Simulation summary

Calculations on triclinic NbWO3Br5 (P1) with vdW-DF3-opt2 yield an exfoliation energy of 11.9 meV Å⁻².
Calculations on monoclinic BeHCl (P21/c) with r2SCAN+rVV10 yield an exfoliation energy of 11.6 meV Å⁻².
Calculations on 3R-MoTe2 (R3m) with r2SCAN+rVV10 yield an exfoliation energy of 21.7 meV Å⁻².
With r2SCAN+rVV10, we obtain for rhombohedral Na2Hf(OH)6 (R-3) (orbitals: H Hf Na O) an exfoliation energy of 32.2 meV Å⁻², a monolayer VBM H(s) fraction of 0.0 %, a monolayer VBM Hf(s) fraction of 0.0 %, a Hf d-orbital contribution to the VBM of an isolated layer of 0.0 %, a monolayer VBM Na(s) fraction of 0.0 % and a monolayer VBM O(s) fraction of 0.0 %.
With r2SCAN+D3, we obtain for ZrNBr (R-3m) an exfoliation energy of 18.0 meV Å⁻².